Calculated properties

Within a collision-limit estimate on r2SCAN-D4//PBE0-D3(BJ), the gas-phase reaction InH2(SiMe3) → InH2 + SiMe3 (remark: not checked against measurements) is found to have an upper limit of log10 k∞ (k∞ in s⁻¹) at 200 °C of -9.1, an upper limit of log10 k∞ (k∞ in s⁻¹) at 300 °C of -4.5 and an upper limit of log10 k∞ (k∞ in s⁻¹) at 400 °C of -1.3.
the gas-phase reaction MoCl3(NH2)2 → MoCl2(NH2)2 + Cl was studied in a collision-limit estimate on CCSD(T)//PBE0-D3(BJ) (remark: not checked against measurements), where its upper limit of log10 k∞ (k∞ in s⁻¹) at 200 °C equals -13.0, its upper limit of log10 k∞ (k∞ in s⁻¹) at 300 °C equals -7.6 and its upper limit of log10 k∞ (k∞ in s⁻¹) at 400 °C equals -3.9.
the gas-phase reaction RuCp(SiH3)(CO)2 → RuCp(CO)2 + SiH3 was studied in a collision-limit estimate on CCSD(T)//PBE0-D3(BJ) (remark: not checked against measurements), where its upper limit of log10 k∞ (k∞ in s⁻¹) at 200 °C equals -15.6, its upper limit of log10 k∞ (k∞ in s⁻¹) at 300 °C equals -9.6 and its upper limit of log10 k∞ (k∞ in s⁻¹) at 400 °C equals -5.4.
the gas-phase reaction [BaCl2]2 → 2 BaCl2 was studied in a collision-limit estimate on r2SCAN-D4//PBE0-D3(BJ) (remark: not checked against measurements), where its upper limit of log10 k∞ (k∞ in s⁻¹) at 200 °C equals -5.6, its upper limit of log10 k∞ (k∞ in s⁻¹) at 300 °C equals -1.4 and its upper limit of log10 k∞ (k∞ in s⁻¹) at 400 °C equals 1.6.
Within a collision-limit estimate on CCSD(T)//PBE0-D3(BJ), the gas-phase reaction AlH2(OEt) → AlH(OEt) + H (remark: not checked against measurements) is found to have an upper limit of log10 k∞ (k∞ in s⁻¹) at 200 °C of -22.5, an upper limit of log10 k∞ (k∞ in s⁻¹) at 300 °C of -15.7 and an upper limit of log10 k∞ (k∞ in s⁻¹) at 400 °C of -10.8.
Within a collision-limit estimate on r2SCAN-D4//PBE0-D3(BJ), the gas-phase reaction Ti(nBu)Cl3 → TiCl3 + nBu (remark: not checked against measurements) is found to have an upper limit of log10 k∞ (k∞ in s⁻¹) at 200 °C of -4.0, an upper limit of log10 k∞ (k∞ in s⁻¹) at 300 °C of 0.1 and an upper limit of log10 k∞ (k∞ in s⁻¹) at 400 °C of 3.0.
the gas-phase reaction Mo(CO)5(PF3) → Mo(CO)4(PF3) + CO was studied in a collision-limit estimate on CCSD(T)//PBE0-D3(BJ) (remark: not checked against measurements), where its upper limit of log10 k∞ (k∞ in s⁻¹) at 200 °C equals -0.5, its upper limit of log10 k∞ (k∞ in s⁻¹) at 300 °C equals 2.6 and its upper limit of log10 k∞ (k∞ in s⁻¹) at 400 °C equals 4.8.
Within a collision-limit estimate on ωB97M(2)//PBE0-D3(BJ), the gas-phase reaction TaF5(thf) → TaF5 + THF (thf: tetrahydrofuran) (remark: not checked against measurements) is found to have an upper limit of log10 k∞ (k∞ in s⁻¹) at 200 °C of 4.3, an upper limit of log10 k∞ (k∞ in s⁻¹) at 300 °C of 6.7 and an upper limit of log10 k∞ (k∞ in s⁻¹) at 400 °C of 8.4.
Within a collision-limit estimate on ωB97M-V//PBE0-D3(BJ), the gas-phase reaction Zr(MeCp)2Me(OMe) → Zr(MeCp)2Me + OMe (remark: not checked against measurements) is found to have an upper limit of log10 k∞ (k∞ in s⁻¹) at 200 °C of -26.9, an upper limit of log10 k∞ (k∞ in s⁻¹) at 300 °C of -18.8 and an upper limit of log10 k∞ (k∞ in s⁻¹) at 400 °C of -13.1.
the gas-phase reaction [Sn(NEtMe)2]2 → 2 Sn(NEtMe)2 was studied in a collision-limit estimate on PBE0-D3(BJ) (remark: not checked against measurements), where its upper limit of log10 k∞ (k∞ in s⁻¹) at 200 °C equals 6.7, its upper limit of log10 k∞ (k∞ in s⁻¹) at 300 °C equals 9.0 and its upper limit of log10 k∞ (k∞ in s⁻¹) at 400 °C equals 10.6.
Within a collision-limit estimate on r2SCAN-D4//PBE0-D3(BJ), the gas-phase reaction InCl3(PH3) → InCl3 + PH3 (remark: not checked against measurements) is found to have an upper limit of log10 k∞ (k∞ in s⁻¹) at 200 °C of 9.2, an upper limit of log10 k∞ (k∞ in s⁻¹) at 300 °C of 10.5 and an upper limit of log10 k∞ (k∞ in s⁻¹) at 400 °C of 11.5.
Within a collision-limit estimate on ωB97M-V//PBE0-D3(BJ), the gas-phase reaction [ZnMe(SMe)]2 → 2 ZnMe(SMe) (remark: not checked against measurements) is found to have an upper limit of log10 k∞ (k∞ in s⁻¹) at 200 °C of 7.9, an upper limit of log10 k∞ (k∞ in s⁻¹) at 300 °C of 9.9 and an upper limit of log10 k∞ (k∞ in s⁻¹) at 400 °C of 11.2.
the gas-phase reaction WF5(OH) → WF5 + OH was studied in a collision-limit estimate on ωB97M(2)//PBE0-D3(BJ) (remark: not checked against measurements), where its upper limit of log10 k∞ (k∞ in s⁻¹) at 200 °C equals -26.1, its upper limit of log10 k∞ (k∞ in s⁻¹) at 300 °C equals -18.4 and its upper limit of log10 k∞ (k∞ in s⁻¹) at 400 °C equals -13.0.
the gas-phase reaction SiMe3(OAc) → SiMe3 + OAc was studied in a collision-limit estimate on r2SCAN-D4//PBE0-D3(BJ) (remark: not checked against measurements), where its upper limit of log10 k∞ (k∞ in s⁻¹) at 200 °C equals -31.7, its upper limit of log10 k∞ (k∞ in s⁻¹) at 300 °C equals -22.8 and its upper limit of log10 k∞ (k∞ in s⁻¹) at 400 °C equals -16.5.
Within a collision-limit estimate on CCSD(T)//PBE0-D3(BJ), the gas-phase reaction Bi(tBu)3 → Bi(tBu)2 + tBu (remark: not checked against measurements) is found to have an upper limit of log10 k∞ (k∞ in s⁻¹) at 200 °C of 1.6, an upper limit of log10 k∞ (k∞ in s⁻¹) at 300 °C of 5.0 and an upper limit of log10 k∞ (k∞ in s⁻¹) at 400 °C of 7.3.
the gas-phase reaction VEtCl3 → VCl3 + Et was studied in a collision-limit estimate on ωB97M(2)//PBE0-D3(BJ) (remark: not checked against measurements), where its upper limit of log10 k∞ (k∞ in s⁻¹) at 200 °C equals -1.1, its upper limit of log10 k∞ (k∞ in s⁻¹) at 300 °C equals 2.5 and its upper limit of log10 k∞ (k∞ in s⁻¹) at 400 °C equals 4.9.
Within a collision-limit estimate on r2SCAN-D4//PBE0-D3(BJ), the gas-phase reaction HfBr(OMe)3 → Hf(OMe)3 + Br (remark: not checked against measurements) is found to have an upper limit of log10 k∞ (k∞ in s⁻¹) at 200 °C of -30.8, an upper limit of log10 k∞ (k∞ in s⁻¹) at 300 °C of -22.1 and an upper limit of log10 k∞ (k∞ in s⁻¹) at 400 °C of -16.0.
the gas-phase reaction BFCl2 → BCl2 + F was studied in a collision-limit estimate on ωB97M-V//PBE0-D3(BJ) (remark: not checked against measurements), where its upper limit of log10 k∞ (k∞ in s⁻¹) at 200 °C equals -59.4, its upper limit of log10 k∞ (k∞ in s⁻¹) at 300 °C equals -46.0 and its upper limit of log10 k∞ (k∞ in s⁻¹) at 400 °C equals -36.6.
Within a collision-limit estimate on CCSD(T)//PBE0-D3(BJ), the gas-phase reaction Ru(CO)4(PMe3) → Ru(CO)4 + PMe3 (remark: not checked against measurements) is found to have an upper limit of log10 k∞ (k∞ in s⁻¹) at 200 °C of -1.2, an upper limit of log10 k∞ (k∞ in s⁻¹) at 300 °C of 2.4 and an upper limit of log10 k∞ (k∞ in s⁻¹) at 400 °C of 5.0.
the gas-phase reaction ReI → Re + I was studied in a collision-limit estimate on ωB97M(2)//PBE0-D3(BJ) (remark: not checked against measurements; a ground state's spin is unsure), where its upper limit of log10 k∞ (k∞ in s⁻¹) at 200 °C equals -8.5, its upper limit of log10 k∞ (k∞ in s⁻¹) at 300 °C equals -4.6 and its upper limit of log10 k∞ (k∞ in s⁻¹) at 400 °C equals -1.8.
Within a collision-limit estimate on CCSD(T)//PBE0-D3(BJ), the gas-phase reaction ZrF4(NHMe2) → ZrF4 + HNMe2 (remark: not checked against measurements) is found to have an upper limit of log10 k∞ (k∞ in s⁻¹) at 200 °C of 5.2, an upper limit of log10 k∞ (k∞ in s⁻¹) at 300 °C of 7.4 and an upper limit of log10 k∞ (k∞ in s⁻¹) at 400 °C of 9.0.
the gas-phase reaction RuCp(dmpd) → Ru(dmpd) + Cp (dmpd: 2,4-dimethylpentadienyl) was studied in a collision-limit estimate on PBE0-D3(BJ) (remark: not checked against measurements), where its upper limit of log10 k∞ (k∞ in s⁻¹) at 200 °C equals -35.3, its upper limit of log10 k∞ (k∞ in s⁻¹) at 300 °C equals -25.4 and its upper limit of log10 k∞ (k∞ in s⁻¹) at 400 °C equals -18.5.
Within a collision-limit estimate on ωB97M-V//PBE0-D3(BJ), the gas-phase reaction PdMe2(cod) → PdMe(cod) + Me (cod: 1,5-cyclooctadiene) (remark: not checked against measurements) is found to have an upper limit of log10 k∞ (k∞ in s⁻¹) at 200 °C of -6.6, an upper limit of log10 k∞ (k∞ in s⁻¹) at 300 °C of -2.1 and an upper limit of log10 k∞ (k∞ in s⁻¹) at 400 °C of 1.0.
Within a collision-limit estimate on CCSD(T)//PBE0-D3(BJ), the gas-phase reaction GaBr → Ga + Br (remark: not checked against measurements) is found to have an upper limit of log10 k∞ (k∞ in s⁻¹) at 200 °C of -29.5, an upper limit of log10 k∞ (k∞ in s⁻¹) at 300 °C of -21.8 and an upper limit of log10 k∞ (k∞ in s⁻¹) at 400 °C of -16.3.
the gas-phase reaction Zn(CH2SiMe3)Cl → ZnCl + CH2SiMe3 was studied in a collision-limit estimate on ωB97M(2)//PBE0-D3(BJ) (remark: not checked against measurements), where its upper limit of log10 k∞ (k∞ in s⁻¹) at 200 °C equals -16.5, its upper limit of log10 k∞ (k∞ in s⁻¹) at 300 °C equals -10.2 and its upper limit of log10 k∞ (k∞ in s⁻¹) at 400 °C equals -5.9.
Within a collision-limit estimate on ωB97M(2)//PBE0-D3(BJ), the gas-phase reaction Ag(acnac) → Ag + acnac (acnac: 4-methylamino-3-penten-2-onato) (remark: not checked against measurements) is found to have an upper limit of log10 k∞ (k∞ in s⁻¹) at 200 °C of -8.0, an upper limit of log10 k∞ (k∞ in s⁻¹) at 300 °C of -3.7 and an upper limit of log10 k∞ (k∞ in s⁻¹) at 400 °C of -0.6.
Within a collision-limit estimate on CCSD(T)//PBE0-D3(BJ), the gas-phase reaction Ru(allyl)2(cod) → Ru(allyl)2 + cod (cod: 1,5-cyclooctadiene) (remark: not checked against measurements; a ground state's spin is unsure) is found to have an upper limit of log10 k∞ (k∞ in s⁻¹) at 200 °C of -6.7, an upper limit of log10 k∞ (k∞ in s⁻¹) at 300 °C of -1.8 and an upper limit of log10 k∞ (k∞ in s⁻¹) at 400 °C of 1.6.
the gas-phase reaction HfCl3(NiPr2) → HfCl3 + NiPr2 was studied in a collision-limit estimate on ωB97M(2)//PBE0-D3(BJ) (remark: not checked against measurements), where its upper limit of log10 k∞ (k∞ in s⁻¹) at 200 °C equals -26.2, its upper limit of log10 k∞ (k∞ in s⁻¹) at 300 °C equals -18.2 and its upper limit of log10 k∞ (k∞ in s⁻¹) at 400 °C equals -12.5.
the gas-phase reaction HfCp2H2 → HfCp2H + H was studied in a collision-limit estimate on r2SCAN-D4//PBE0-D3(BJ) (remark: not checked against measurements), where its upper limit of log10 k∞ (k∞ in s⁻¹) at 200 °C equals -16.5, its upper limit of log10 k∞ (k∞ in s⁻¹) at 300 °C equals -10.7 and its upper limit of log10 k∞ (k∞ in s⁻¹) at 400 °C equals -6.6.
Within a collision-limit estimate on PBE0-D3(BJ), the gas-phase reaction CoCp(CO)(py) → CoCp(CO) + pyridine (py: pyridine) (remark: not checked against measurements; a ground state's spin is unsure) is found to have an upper limit of log10 k∞ (k∞ in s⁻¹) at 200 °C of 11.1, an upper limit of log10 k∞ (k∞ in s⁻¹) at 300 °C of 12.3 and an upper limit of log10 k∞ (k∞ in s⁻¹) at 400 °C of 13.1.
the gas-phase reaction As(iPr)Cl2 → AsCl2 + iPr was studied in a collision-limit estimate on ωB97M-V//PBE0-D3(BJ) (remark: not checked against measurements), where its upper limit of log10 k∞ (k∞ in s⁻¹) at 200 °C equals -7.2, its upper limit of log10 k∞ (k∞ in s⁻¹) at 300 °C equals -2.5 and its upper limit of log10 k∞ (k∞ in s⁻¹) at 400 °C equals 0.8.
the gas-phase reaction LaCp3(NH2Me) → LaCp3 + MeNH2 was studied in a collision-limit estimate on r2SCAN-D4//PBE0-D3(BJ) (remark: not checked against measurements), where its upper limit of log10 k∞ (k∞ in s⁻¹) at 200 °C equals 8.7, its upper limit of log10 k∞ (k∞ in s⁻¹) at 300 °C equals 10.2 and its upper limit of log10 k∞ (k∞ in s⁻¹) at 400 °C equals 11.3.